Calculated properties

When MnCo2Ni (I-4m2, tetragonal) (with the lattice vectors of WCo2Ni) is calculated with PBEsol+DMFT, the largest lasting moment of a d shell in the paramagnet is 3.227 μB and the largest instantaneous moment of a d shell is 3.476 μB.
We ran PBEsol+DMFT on MnCu4Al5 (P4/mmm, tetragonal) (-0.75% equibiaxial strain in (100)) and found that its largest lasting moment of a d shell in the paramagnet is 1.034 μB, its largest instantaneous moment of a d shell is 2.071 μB and its mass enhancement of the quasiparticles is 1.958.
When Fe5CoRh2 (I4/mmm, tetragonal) (-2.25% equibiaxial strain in (001)) is calculated with PBEsol+DMFT, the largest lasting moment of a d shell in the paramagnet is 2.431 μB and the largest instantaneous moment of a d shell is 2.699 μB.
We ran PBEsol+DMFT on RuAlO4 (P21/c, monoclinic) and found that its largest lasting moment of a d shell in the paramagnet is 2.234 μB and its largest instantaneous moment of a d shell is 2.586 μB.
When Ag2CuInS4 (I-42m, tetragonal) ((001)-plane biaxial strain: +1.6%, cell clamped out of plane) is calculated with PBEsol+DMFT, the largest lasting moment of a d shell in the paramagnet is 0.029 μB, the largest instantaneous moment of a d shell is 0.450 μB and the mass enhancement of the quasiparticles is 1.006.
When MgCo2 (Fd-3m, cubic) is calculated with PBEsol+DMFT, the largest lasting moment of a d shell in the paramagnet is 0.666 μB, the largest instantaneous moment of a d shell is 1.512 μB and the mass enhancement of the quasiparticles is 2.312.
We ran PBEsol+DMFT on Ti4FeAl2O (P-3m1) and found that its largest lasting moment of a d shell in the paramagnet is 0.292 μB, its largest instantaneous moment of a d shell is 1.732 μB and its mass enhancement of the quasiparticles is 1.298.
We ran PBEsol+DMFT on Mo4NbN4 (I4/m) and found that its largest lasting moment of a d shell in the paramagnet is 0.096 μB, its largest instantaneous moment of a d shell is 1.684 μB and its mass enhancement of the quasiparticles is 1.131.
When Fe6Ga2N (P4/mmm) (+2.4% biaxial strain in the (001) plane) is calculated with PBEsol+DMFT, the largest lasting moment of a d shell in the paramagnet is 1.610 μB, the largest instantaneous moment of a d shell is 2.245 μB and the mass enhancement of the quasiparticles is 3.628.
We ran PBEsol+DMFT on NbRu5CoAl5 (I-4m2, tetragonal) and found that its largest lasting moment of a d shell in the paramagnet is 0.169 μB, its largest instantaneous moment of a d shell is 1.655 μB and its mass enhancement of the quasiparticles is 1.187.
When LiSc4Ru2 (R-3m) is calculated with PBEsol+DMFT, the largest lasting moment of a d shell in the paramagnet is 0.055 μB, the largest instantaneous moment of a d shell is 1.411 μB and the mass enhancement of the quasiparticles is 1.014.
When MgZrNi2 (Fm-3m) is calculated with PBEsol+DMFT, the largest lasting moment of a d shell in the paramagnet is 0.089 μB, the largest instantaneous moment of a d shell is 0.993 μB and the mass enhancement of the quasiparticles is 1.236.
When Ta3VMn4Co8 (Pm-3m, cubic) (+0.5% equibiaxial strain in (111)) is calculated with PBEsol+DMFT, the largest lasting moment of a d shell in the paramagnet is 3.423 μB and the largest instantaneous moment of a d shell is 3.605 μB.
When Mn2P2O7 (C2/m) (on the lattice of Co2P2O7) is calculated with PBEsol+DMFT, the largest lasting moment of a d shell in the paramagnet is 4.851 μB and the largest instantaneous moment of a d shell is 4.866 μB.
When C12H12Br2Cl2CuN2 (P-1, triclinic) (+3% equibiaxial strain in (001)) is calculated with PBEsol+DMFT, the largest lasting moment of a d shell in the paramagnet is 0.207 μB and the largest instantaneous moment of a d shell is 0.491 μB.
We ran PBEsol+DMFT on BaTiRuO6 (P-31m, trigonal) and found that its largest lasting moment of a d shell in the paramagnet is 0.411 μB, its largest instantaneous moment of a d shell is 1.724 μB and its mass enhancement of the quasiparticles is 1.124.
We ran PBEsol+DMFT on FePt2Pd6 (C2/m, monoclinic) and found that its largest lasting moment of a d shell in the paramagnet is 3.040 μB and its largest instantaneous moment of a d shell is 3.140 μB.
When Co5Ag3 (Pmm2, orthorhombic) (with the lattice vectors of Co5Pd3) is calculated with PBEsol+DMFT, the largest lasting moment of a d shell in the paramagnet is 1.374 μB, the largest instantaneous moment of a d shell is 1.744 μB and the mass enhancement of the quasiparticles is 3.467.
When FeV2S4 (C2/m) is calculated with PBEsol+DMFT, the largest lasting moment of a d shell in the paramagnet is 0.749 μB, the largest instantaneous moment of a d shell is 1.847 μB and the mass enhancement of the quasiparticles is 1.722.
When MgV2O5 (Cmcm) (at 12 GPa) is calculated with PBEsol+DMFT, the largest lasting moment of a d shell in the paramagnet is 1.003 μB and the largest instantaneous moment of a d shell is 1.590 μB.
When MgRePd6 (I4mm, tetragonal) is calculated with PBEsol+DMFT, the largest lasting moment of a d shell in the paramagnet is 0.022 μB, the largest instantaneous moment of a d shell is 0.779 μB and the mass enhancement of the quasiparticles is 1.023.
When Sc2OsNi (P4/mmm, tetragonal) is calculated with PBEsol+DMFT, the largest lasting moment of a d shell in the paramagnet is 0.040 μB, the largest instantaneous moment of a d shell is 0.993 μB and the mass enhancement of the quasiparticles is 1.073.
We ran PBEsol+DMFT on TiTa2VS8 (P2/m) (on the lattice of HfTa2VS8) and found that its largest lasting moment of a d shell in the paramagnet is 1.853 μB, its largest instantaneous moment of a d shell is 2.370 μB and its mass enhancement of the quasiparticles is 2.727.
When Au2Co2TeO6 (C2/m) (+1.5% biaxial strain in the (010) plane) is calculated with PBEsol+DMFT, the largest lasting moment of a d shell in the paramagnet is 2.876 μB and the largest instantaneous moment of a d shell is 2.901 μB.
We ran PBEsol+DMFT on Mn5B2 (C2/c, monoclinic) and found that its largest lasting moment of a d shell in the paramagnet is 2.226 μB and its largest instantaneous moment of a d shell is 2.865 μB.
We ran PBEsol+DMFT on RhCo3Ag3Cu (P-4m2, tetragonal) and found that its largest lasting moment of a d shell in the paramagnet is 1.700 μB and its largest instantaneous moment of a d shell is 1.891 μB.
When Co5Al4 (I4/mmm, tetragonal) (-1.5% equibiaxial strain in (001)) is calculated with PBEsol+DMFT, the largest lasting moment of a d shell in the paramagnet is 0.372 μB, the largest instantaneous moment of a d shell is 1.420 μB and the mass enhancement of the quasiparticles is 1.663.
When NbAg2 (P6/mmm) (+3.38% shear strain between [0001] and [1-100]) is calculated with PBEsol+DMFT, the largest lasting moment of a d shell in the paramagnet is 0.136 μB, the largest instantaneous moment of a d shell is 1.802 μB and the mass enhancement of the quasiparticles is 1.153.
We ran PBEsol+DMFT on dichromium tritelluride (Cr2Te3) (R-3, rhombohedral) (with the lattice vectors of Ti2Te3) and found that its largest lasting moment of a d shell in the paramagnet is 3.442 μB and its largest instantaneous moment of a d shell is 3.659 μB.
We ran PBEsol+DMFT on CrTi2MoN4 (R3m, rhombohedral) and found that its largest lasting moment of a d shell in the paramagnet is 2.290 μB and its largest instantaneous moment of a d shell is 2.679 μB.
We ran PBEsol+DMFT on Hf3Ta2NbN6 (P3m1) and found that its largest lasting moment of a d shell in the paramagnet is 0.000 μB, its largest instantaneous moment of a d shell is 1.574 μB and its mass enhancement of the quasiparticles is 1.007.
When MnNi5Ag6 (Immm, orthorhombic) is calculated with PBEsol+DMFT, the largest lasting moment of a d shell in the paramagnet is 3.831 μB and the largest instantaneous moment of a d shell is 3.921 μB.